When the P impurity in the coherent twin boundary (Σ3 [1-10](111) symmetric tilt) of FCC Rh (replacing Rh, 5.33 solute atoms per nm²) is calculated with LAK + Landauer transport (remark: the same calculation in r2SCAN missed its lab check on pure metals' clean boundaries; may not be converged), the segregation-induced change in GB specific resistance is 0.257 fΩ m², the area-specific resistance is 0.325 fΩ m², the mean electron reflection probability is 42.0 % and the Landauer–Büttiker conductance per unit area is 1.294 ×10¹⁵ S/m².
When interstitial P in cubic Sc2O3 [Ia-3] is calculated with DD-RSH-CAM (remark: a lower state may be missing; the guest may have taken a host atom's site; this method missed its lab check), the lowest value of q among the stable charge states is -3 e.